Measurements on Ba (phase not stated) find a Debye temperature of 110 K (low temperature limit). Within PET-OMAD-S (machine-learned potential), hcp barium metal (starting from the Cmcm structure) is found to have a θ_D from elastic constants of 89.76 K.